DFT results

ordered Ta0.5Nb0.5P (Imm2, orthorhombic), Imm2 order with 33% unlike pairs | r2SCAN+rVV10 (remark: doubtful: it includes the strain energy of another functional's geometry) | energy measured from that of the Imm2 ordering with an unlike-pair fraction of 17%: -0.309 meV atom⁻¹